Computed values

TlInSe2 (space group R-3m)
functional: r²SCAN+rVV10
bulk modulus: 49 GPa

ScSbTe3 (space group Pnma)
functional: r2SCAN
magnetic moment: 0.00 μB per atom

Li3CuV4O12 (space group C2)
functional: r2SCAN
bulk modulus: 21 GPa

Ca2RuH6 (space group Fm-3m)
functional: Slack's formula on r²SCAN's elastic constants
phonon thermal conductivity at T = 300 K (Slack model): 11.3 W/mK